Computed values

crystal & symmetry & system & functional & surface energy γ [J m⁻²] \\
\hline
orthorhombic BaSrZnAs$_2$ & No. 36 & (100) surface plane, top layer BaSrZnAs$_2$, then BaSrZnAs$_2$ & r²SCAN+rVV10 & 0.97 \\
orthorhombic EuSn & No. 63 & (001) surface plane, top layer EuSn, then EuSn & DFT (r2SCAN) & 0.73 \\